First-principles data

[rev-vdW-DF2] a-SiO2 surface at a coverage of 4.1 OH/nm², band of the Si-O stretch of OH bonded to Si (mixed with the bend of OH bonded to Si; motion of the slab's own bonds; the higher in wavenumber of 2 such; one mode per cell) at the reacting site before the step O-H* + SiMe2(NMe2)2 → O-SiMe(NMe2)2* + CH4, computational cell 1.5 nm² in area (remark: one small patch, and a learned potential made the glass): mean length of the bonds involved in the stretch = 1.607 Å